Simulation summary

AlGaHgSeTe3 [P1, no. 1]; TASK; hole mass (harmonic mean over directions) 0.331 m_e
Br3ClCs2Pd [Amm2, no. 38]; r2SCAN (remark: doubtful); hole mass (harmonic mean over directions) 3.925 m_e
K2SnHfTe2Se2 [P2/m]; r2SCAN (remark: doubtful: the gap is so narrow that the bands may be inverted); hole mass (harmonic mean over directions) 0.260 m_e
LiTeO3F [C2/m]; HSE06+D3(BJ) (remark: doubtful); hole mass (harmonic mean over directions) 4.738 m_e
Cs2PdTe2 [Immm, no. 71]; r2SCAN; hole mass (harmonic mean over directions) 0.812 m_e
ordered PbSn2Se2.5Te0.5 [P3m1, no. 156]; rev-vdW-DF2 (remark: doubtful: the gap is so narrow that the bands may be inverted); hole mass (harmonic mean over directions) 0.218 m_e
S2Sb2Te [R-3m, no. 166]; r2SCAN+D3(BJ); hole mass (harmonic mean over directions) 0.411 m_e
AgCaClS [R-3m, no. 166]; r2SCAN+D4; hole mass (harmonic mean over directions) 1.034 m_e
ordered Al0.75Ga0.25P0.5Sb0.5 [Pm, no. 6]; PBEsol; hole mass (harmonic mean over directions) 0.256 m_e; shear modulus (Hill average) 35.66 GPa; Young's modulus (Hill average) 90.96 GPa; highest zone-centre vibration of the computed cell 417.3 cm⁻¹; energy of mixing from Al2PSb and Ga2PSb in the Pmc21 structure 0.316 meV/atom; Poisson's ratio (Hill average) 0.275
As2BaBeSr [Cmc21, no. 36]; HSE12s+SOC (remark: doubtful: the gap is so narrow that the bands may be inverted); hole mass (harmonic mean over directions) 0.304 m_e
Sr2OBr2 [Ibam]; r2SCAN (remark: doubtful); hole mass (harmonic mean over directions) 2.492 m_e
AgInSe4Si [I-4, no. 82]; mBEEF; hole mass (harmonic mean over directions) 1.075 m_e
BeCd2Se4Zn [P-42m, no. 111]; PBEsol; hole mass (harmonic mean over directions) 0.262 m_e; shear modulus (Hill average) 23.76 GPa; Young's modulus (Hill average) 63.05 GPa; highest zone-centre vibration of the computed cell 437.6 cm⁻¹; Poisson's ratio (Hill average) 0.327; longitudinal speed of sound in a polycrystal 4.121 km/s
MgO3Pt [Cmcm, no. 63]; r2SCAN (remark: doubtful); hole mass (harmonic mean over directions) 2.101 m_e
NaMoIn2F6 [Fm-3m]; r2SCAN+rVV10 (remark: doubtful); hole mass (harmonic mean over directions) 7.582 m_e
Cs2NaSe2TaTe2 [C2, no. 5]; PBEsol; hole mass (harmonic mean over directions) 0.855 m_e; shear modulus (Hill average) 5.54 GPa; Young's modulus (Hill average) 14.61 GPa; highest zone-centre vibration of the computed cell 276.4 cm⁻¹; energy of mixing from Cs2NaTaSe4 and Cs2NaTaTe4 in the I-42m structure -1.601 meV/atom; Poisson's ratio (Hill average) 0.319